DFT results

According to HSE, Hg4SeS3 (P-43m) (remark: doubtful: it includes the strain energy of another functional's geometry) has an energy of mixing from HgSe and HgS in the F-43m structure of 6.353 meV/atom.